According to HSE06 at r2SCAN's lattice, Si on Ga's site next to interstitial O in InGaZnO4 (P2/m) (Ga and Zn ordered in rows, charge -1, C1 symmetry, local vibrational mode: the 2nd highest of 4) (remark: its lab check passed, but had no case like this) has a mode frequency (harmonic) of 908 cm-1.
At the transition-state theory on r2SCAN+rVV10 level, tricarbonyl(2,3-dimethylbutadiene)ruthenium adsorbed on a full inhibitor layer of (dimethylamino)trimethylsilane (bound by SiMe3(NMe2) + H* → SiC3H9* + C2H7N; 2.8 per nm²) on amorphous SiO2 with 4.1 OH per nm² (1.45 nm² cell, gas at 10 Pa) (remark: not checked against measurements; one patch of a glass that a learned potential made; the slab has a lower form; with estimated vibrations) shows a log10 of the fractional coverage of physisorbed or chemisorbed intact molecules in equilibrium with the gas at 250 °C, not counting reactions of -10.0.